Calculated properties

the gas-phase dissociative electron attachment e⁻ + PMe2(NHMe) → PMe2 + NHMe⁻ by ωB97M-V//ωB97X-D3(BJ) (remark: not checked against measurements) -> thermochemical reaction threshold ΔE(0 K) 2.86 eV